compound, symmetry, experiment, functional, computed E_g [eV]
ZnGa2SiN4, I-42m, -, evGW0, 4.46
monoclinic SrNbVO₆, No. 8, -, hybrid DFT (HSE06), 3.98
zinc-blende MgSe, -, "band gap = 4.05 eV (zinc blende, 300 K)", hybrid DFT (HSE06), 3.67
orthorhombic Zn₂SnO₄, No. 55, -, hybrid DFT (HSE06), 3.12